Computed values

| compound | symmetry | case | theory | remark | result |
|---|---|---|---|---|---|
| triclinic Ga10AlInSb8As4 | P1 | - | mBJ | - | harmonic mean of the directional hole effective masses 0.129 mₑ |
| SrMg2CrN4 | Pmn21 | - | DFT-r2SCAN | - | volume 13.6 Å3/atom |
| tetragonal Sr2Pt4Ga3Sb | P-4m2 | neutral Sb_Ga (4-fold site), 30-atom simulation cell | r2SCAN+rVV10 | - | density of electronic states g(E) within roughly 0.4 eV on either side of the Fermi level 0.380 states/eV per atom |
| Ca3Cu2Mn2As4 | P-3m1 | Zn substituting for As (3-fold site), 1 in 12 | DFT-PBEsol | - | substitution energy E_sub 2.76 eV |
| monoclinic Si7C | Cm | B_C (site 1 of 2), x_B = 25% | GFN1-xTB (tight binding) | - | density of electronic states g(E) within roughly 0.4 eV on either side of the Fermi level 0.172 states/eV per atom |
| tetragonal Ba2AuInO4 | P4/mmm | - | HSE03 | - | calculated widest band gap in the vicinity of the Fermi level 2.570 eV; calculated occupied-unoccupied gap 2.570 eV |
| monoclinic Rb2In2As2O | C2/m | (010) facet, 6.4 Å slab | DFT-HSE06 | - | electron affinity 2.95 eV |
| triclinic La2Y3PdPt | P-1 | - | OFR2 | - | formation energy from the elements -0.64 eV atom⁻¹ |
| tetragonal ZrScCo4Al2 | P4/mmm | - | WC | doubtful: it includes the strain energy of another functional's geometry | formation energy from the elements -0.45 eV atom⁻¹ |
| rhombohedral Ti7Sn4 | R-3m | (10-11) facet, 14.3 Å slab | r2SCAN-L | doubtful: it includes the strain energy of another functional's geometry | surface energy σ 1.58 J m⁻² |
| triclinic SnHgS2 | P-1 | (100) facet, 3.7 Å slab | DFT-r2SCAN | - | work function Φ 5.72 eV |
| monoclinic V2Sn3S10 | C2/m | - | rVV10 | - | lowest optical phonon frequency at Γ (imaginary shown as negative) -92.70 cm^-1 |
| Ag4Cu3 | R3m | - | DFT-r2SCAN | - | unit-cell edge length a 2.793 angstrom; c-axis lattice parameter 46.47 angstrom |
| triclinic In6Al2P5As3 | P1 | Si_Al (next to 2 As and 2 P), 1/4 substitution | r2SCAN+rVV10 | doubtful: it includes the strain energy of another functional's geometry | substitution energy E_sub 1.99 eV |
| Sn4PtS5Se5 | Cm | - | PET-OMAD-S+D3(BJ) (machine-learned potential) | without LO-TO splitting | highest-frequency Γ mode without LO–TO splitting 306 cm^-1 |
| tetragonal Ca4MgAg5 | P4/mmm | - | rVV10 | - | density of electronic states g(E) within roughly 0.4 eV on either side of the Fermi level 0.564 states/eV per atom |
| Ta5Fe | P4/mmm | - | AM05 | - | magnetic moment 0.06 μB/atom |
| tetragonal Ba2CaMg3 | P4/mmm | neutral V_Ba, 24-atom simulation cell | DFT-PBEsol | - | avg. 1NN radial relaxation around the defect (+ outward, − inward) -0.230 angstrom; largest displacement magnitude among host-lattice atoms 0.569 angstrom |
| Ni2Cu3AlIn4 | Cm | - | HISS | doubtful: it includes the strain energy of another functional's geometry | formation energy referenced to the Cm phases of Ni2Cu3Al5 and Ni2Cu3In5 4.311 meV/atom |
| rhombohedral Cu6Al | R-3m | (10-11) facet, 11.2 Å slab | EAM (force field) | - | surface energy σ 1.54 J m⁻² |
| hexagonal NiPdSi | P-62m | - | DFT-PBEsol | - | volume 12.4 Å3/atom |
| rhombohedral Sc4Co2Cu | R-3m | - | DFT-HSE06 | - | density of electronic states g(E) within roughly 0.2 eV on either side of the Fermi level 0.480 states/eV per atom |
| cubic Ba2TiFeO6 | Fm-3m | Zr_Ti, 1/4 substitution | DFT-r2SCAN | - | unit-cell edge length a 7.989 angstrom; average distance from the dopant site to its 6 nearest neighbors 2.092 angstrom; ΔV/V (per-atom volumes) 1.756 % |
| Cd2HgSeTe2 | Cm | (010) surface, 6.8 Å film | DFT-HSE06 | - | calculated min. direct gap 1.943 eV |
| monoclinic Cu3Al2InSe6 | C2 | - | rVV10 | - | bulk modulus 31 GPa |
| tetragonal BaYBi | I4/mmm | (001) facet, 9.1 Å slab | DFT-PBEsol | - | density of electronic states g(E) within roughly 0.2 eV on either side of the Fermi level 1.635 states/eV per atom |
| tetragonal Ta4NbW5 | P4/mmm | (110) facet, 9.1 Å slab | DFT-HSE06 | - | calculated bandgap energy 0.00 eV |
| orthorhombic UPt | Cmcm | (001) facet, 4.0 Å slab | DFT-PBEsol | doubtful | largest single-site spin moment (m_max) 1.715 Bohr magnetons |
| orthorhombic ScCuB | Cmcm | - | DFT-PBEsol | - | formation energy from the elements -0.50 eV atom⁻¹ |
| BaBi2O6 | P-31m | (11-20) surface, 11.2 Å film | DFT (LDA) | - | electron affinity 6.08 eV |
| trigonal Hf5TaC2 | P3m1 | - | DFT-PBEsol | - | density of electronic states g(E) within roughly 0.4 eV on either side of the Fermi level 0.764 states/eV per atom |
| tetragonal InGaPAs | P-4m2 | neutral P_As, supercell size: 32 atoms, reference: pure elements | DFT-r2SCAN | - | energy of formation -0.05 eV |